## β-Si3N4(0001) with 6.0 NH2 and 6.0 NH per nm², band of the antisymmetric Si-N stretch of NH bonded to two Si (one mode per cell) at the reacting site before the step Mo(CO)6 → Mo(CO)5* + CO, 1.5 nm² cell
DFT (PBEsol) results
remark: not checked against measurements; less sure, as it couples to atoms that were held
infrared intensity (per cell, field normal to the surface): 3.2 km/mol

## α-cristobalite SiO2(101) with 2.4 OSiMe3 and 2.4 OH per nm², band of the rock of CH3 bonded to Si (mixed with the antisymmetric Si-C stretch of CH3 bonded to Si; motion of the slab's own bonds; the 3rd highest in wavenumber of 3 such; 9 modes per cell), 1.6 nm² cell
rev-vdW-DF2 results
remark: not checked against measurements; one of several forms of this termination; less sure, as it couples to atoms that were held
infrared intensity (per cell, field normal to the surface): 2.6 km/mol

## a-InGaZnO4 surface at a coverage of 6.9 OH/nm², band of the umbrella of SiH3 bonded to O (mixed with the antisymmetric deformation of SiH3 bonded to O; one mode per cell) at the reacting site before the step O-SiH3* + H2O → O-SiH2(OH)* + H2 (earlier: SiH3(NiPr2) binds at O-H and loses NiPr2 as HNiPr2), simulation cell of 1.2 nm²
rev-vdW-DF2 results
remark: not checked against measurements; one small patch, and a learned potential made the glass
infrared intensity (per cell, field normal to the surface): 17 km/mol

## Si(100)-(2×1) with the dangling bond of each dimer atom saturated by H, band of the Si-H stretch of SiH bonded to three Si (3 modes per cell) at the reacting site before the step Si-H* + CoCp2 → Si-C5H5* + CoH(C5H5), simulation cell of 1.2 nm²
rev-vdW-DF2 results
remark: not checked against measurements
infrared intensity (per cell, field normal to the surface): 52 km/mol

## Ru(0001) with no preadsorbed species, band of the C-C stretch of CH3 bonded to C (mixed with the rock of CH3 bonded to C; the higher in wavenumber of 2 such; one mode per cell) at the reacting site after the step AlMe2(OiPr) → AlMe(OiPr)* + Me*, simulation cell of 1.0 nm²
rev-vdW-DF2 results
remark: not checked against measurements; the product may have lower forms
infrared intensity (per cell, field normal to the surface): 0.0 km/mol

## hydroxylated α-Al2O3(0001), with 15.3 bridging OH per nm², band of the antisymmetric Hf-O stretch of O bonded to two Al and Hf (mixed with the Al-O stretch of O bonded to two Al and Hf; one mode per cell) at the reacting site after the step O-H* + O-Hf(OH)3* → (O)2Hf(OH)2* + H2O (earlier: HfCl4 binds at O-H and loses Cl as HCl, then H2O replaces the grafted group's Cl with OH, releasing HCl (three times)), 1.4 nm² cell
DFT (PBEsol) results
remark: not checked against measurements; the product may have lower forms; less sure, as it couples to atoms that were held; rough, from few k-points
infrared intensity (per cell, summed over both in-plane directions): 590 km/mol

## Si0.5Ge0.5(100)-(2×1), with one H on each dimer atom, band of the umbrella of CH3 bonded to C (3 modes per cell) at the reacting site after the step Si-H* + Hf(NEtMe)4 → Si-Hf(NEtMe)3* + HNEtMe, 1.2 nm² cell
DFT (PBEsol) results
remark: not checked against measurements; one random arrangement of the alloy; the product may have lower forms
infrared intensity (per cell, field normal to the surface): 4.4 km/mol

## Ir(111) covered by a quarter monolayer of fcc-hollow O in a (2×2) structure, band of the skeletal bend at C bonded to three C and Pt (the higher in wavenumber of 2 such; 2 modes per cell) at the reacting site after the step Pt(MeCp)Me3 → C9H15Pt* + H* (Pt(MeCp)Me3 dissociates at a C-H bond of the ring's methyl), simulation cell of 1.0 nm²
DFT (PBEsol) results
remark: not checked against measurements; the product may have lower forms
infrared intensity (per cell, field normal to the surface): 4.5 km/mol

## hydroxylated m-HfO2(-111) surface (OH coverage: 2.3 nm⁻² terminal, 2.3 nm⁻² bridging), band of the bend of CH bonded to two C and Hf (the 2nd highest in wavenumber of 6 such; 2 modes per cell) at the reacting site after the step O-H* + HfCp2Cl2 → O-Hf(C5H5)2Cl* + HCl, simulation cell of 1.3 nm²
rev-vdW-DF2 results
remark: not checked against measurements; the product may have lower forms
infrared intensity (per cell, field normal to the surface): 0.1 km/mol

## Mo(110) with no preadsorbed species, band of the antisymmetric deformation of CH3 bonded to N (the higher in wavenumber of 2 such; 2 modes per cell) at the reacting site before the step NMe2* → NMe* + CH3* (earlier: NMe2 is adsorbed alone), simulation cell of 1.1 nm²
rev-vdW-DF2 results
remark: not checked against measurements
infrared intensity (per cell, field normal to the surface): 7.0 km/mol